N substituting for O (6-fold site) in RbSr2BiO5 (Immm) (1 in 20) was studied in DFT (PBEsol), where its substitution energy equals 5.1 eV.
An atomically thin sheet of CoSeS (P3m1) (1-layer-thick film) was studied in rVV10, where its theoretical band gap equals 0.0 eV.